Computed values

## tetragonal Ba3 Hf2 O9 Ta1 (P4/mmm, tetragonal)
GGA-PBE results
atomic volume: 15 Å^3/atom

## Cu1 O2 Sn1, 2D sheet, -0.8% in-plane uniaxial strain perpendicular to the shortest lattice vector
GGA-PBE results
remark: doubtful
DOS within ~0.2 eV of E_F: 0.230 states/eV per atom

## orthorhombic ordered HfSi0.5Ge0.5 (Pmmm, orthorhombic)
GGA-PBE results
DOS within ~0.2 eV of E_F: 0.444 states/eV per atom
⟨v_F⟩: 4.594 10⁵ m/s

## Ni2Cu3 (C2/m)
optB88-vdW results
remark: doubtful: the average over energy may be far from the value at the Fermi level itself, and can even change the other way
DOS within ~0.2 eV of E_F: 0.769 states/eV per atom

## In2SeS (P-3m1)
r2SCAN+D3(BJ) results
atomic volume: 28 Å^3/atom

## Ca1 H2 O2, 2D sheet, biaxial in-plane strain ε = +3%
HSE06@PBE results
calculated E_g (direct): 5.333 eV

## Bi2ScAlO6 (P4/mmm), at 8 GPa
r²SCAN results
electron effective mass m*: 0.19 m0

## cubic Fe2 Hf1 V1 (Fm-3m, cubic)
SevenNet-0 (machine-learned potential) results
formation enthalpy: -0.2 eV per atom

## trigonal ordered Mg0.5Cd0.5S0.5Se0.5 (P3m1, trigonal), uniaxial strain ε = +1.2% along [11-20]
GLLB-SC results
electron effective mass m*: 0.21 m0

## tetragonal Al1 Ba2 O6 Ta1 (P4/mmm, tetragonal)
MS2 results
remark: doubtful: it includes the strain energy of another functional's geometry
formation enthalpy: -3.2 eV per atom

## ScAlO3 (C2/c)
r²SCAN results
minimum distance from Al to its nearest neighbors: 1.869 Å
maximum first-shell bond length around aluminum: 1.891 Å

## V3MoNi8 (C2/m)
MACE-MPA-0 (machine-learned potential) results
remark: without LO-TO splitting
highest phonon wavenumber at q = 0 (without LO–TO splitting): 238 cm⁻¹

## HfWTi2Si4 (Pm), +3% biaxial strain in the (010) plane
rSCAN results
DOS within ~0.2 eV of E_F: 0.491 states/eV per atom

## tetragonal O2 Sb1 Tl1 (P4mm, tetragonal), ε_biax = -1.5% in the (001) plane
PBE+D3(BJ) results
length of lattice vector a: 3.744 Å
cell length c: 5.256 Å
theoretical density: 8.074 g/cm³
avg. NN distance r_NN: 2.200 Å
minimum distance from Tl to its nearest neighbors: 2.526 Å
maximum first-shell bond length around thallium: 2.526 Å

## Zn2SnSiO6 (R3), +2.4% biaxial strain in the (0001) plane
HSE06@PBE results
calculated E_g (direct): 3.919 eV

## orthorhombic Ba3 O9 Sn1 Ti2 (Pmm2, orthorhombic), +4.5% strain along the [010] axis, no transverse cell relaxation
GGA-PBEsol results
remark: doubtful
hole effective mass m_h* harmonically averaged over directions: 1.187 m0